DFT results

formula, case, functional, remark, "binding energy of the Ti 2p3/2 photoemission line (zero at the Fermi level, calibrated using one measured line) [eV]"
bare TiN(100), "surface Ti atom (bonded to 5 N, and to C of the adsorbate; 0.1 Å below the adsorbate-free surface's top heavy atom; one of 2 alike) beside intact adsorbed benzaldehyde, coverage 0.86 per nm²", PBEsol ΔSCF on r2SCAN+rVV10 geometries, "its lab check passed, but had no case like this; its calibration, in a metal, may not carry over", 454.87
bare C54-TiSi2(001), "surface Ti atom (bonded to 8 Si, and to Cl and Al of the adsorbate; 0.1 Å above the adsorbate-free surface's top heavy atom) beside intact adsorbed AlCl3, coverage 0.64 per nm²", r2SCAN ΔSCF on r2SCAN+rVV10 geometries, "its lab check passed, but had no case like this; the thin slab distorts; the surface is metastable, as it has a lower form; its calibration, in a metal, may not carry over; at best metastable, as a reacted form is lower; a bond of the surface opens", 454.20